At the WC level, γ-SiGe<sub>2</sub>N<sub>4</sub> (remark: doubtful: it includes the strain energy of another functional's geometry) shows an energy of mixing from Ge3N4 and Si3N4 in the Fd-3m structure of 82.78 meV/atom. At the DFT (LDA) level, ordered Si<sub>2.5</sub>Ge<sub>0.5</sub>N<sub>4</sub> in R-3m, no. 166 (remark: doubtful: it includes the strain energy of another functional's geometry) shows an energy of mixing from Ge3N4 and Si3N4 in the Fd-3m structure of 36.48 meV/atom. At the rSCAN level, Si3Ge3N8 in R-3m (remark: doubtful: it includes the strain energy of another functional's geometry) shows an energy of mixing from Ge3N4 and Si3N4 in the Fd-3m structure of 67.99 meV/atom.